PBEsol gives MgHg₂ZnTe₄ (No. 156) (+3.38% shear, axes [112̄0] and [0001]) a strain energy of 1.317 meV per atom and a σ_shear of 0.383 GPa. PBEsol gives HgPbSSe (No. 186) a conduction-band effective mass of 0.21 m_0. LDA predicts that Sc3In3Al2N8 (P2/m) (-1% uniaxial strain along [010]) has a calculated energy gap of 1.83 eV. PET-OMAD-S (machine-learned potential) predicts that Al₆As₅Sb (No. 115) has a lowest ω_opt(Γ) (< 0 if imaginary) of 53.55 cm⁻¹, a direction-averaged lattice contribution to the thermal conductivity at room temperature of 34.34 W m-1 K-1, an in-plane (⊥ c) lattice thermal conductivity at room temperature of 38.73 W m-1 K-1, a κph ∥ c at room temperature of 25.56 W m-1 K-1 and a mean κ_lat of the monoisotopic crystal at room temperature of 34.57 W m-1 K-1. AM05 gives BaCuGe₃ (No. 107) an average volume per atom of 20.5 Å^3/atom. r²SCAN gives YScPdZn (No. 38) an E_form of -0.61 eV atom⁻¹. PBEsol predicts that Sc₄In₂C (No. 139) has a calculated energy gap of 0.00 eV. r2SCAN+D3(BJ)-ATM predicts that bismuth selenide bromide (No. 11) has an E_form of -0.71 eV atom⁻¹.